DFT results

| formula | functional | remark | activation enthalpy ΔH‡ at 298 K for the singlet pathway from isolated reactants [kJ/mol] |
|---|---|---|---|
| the gas-phase silylation Nb((CH3)3CN)(N(CH3)2)3 + Si2H6 → Nb((CH3)3CN)(N(CH3)2)2(SiH3) + SiH3N(CH3)2 | PBE0-D3(BJ)//ωB97X-D3(BJ) | not checked against measurements | 38.7 |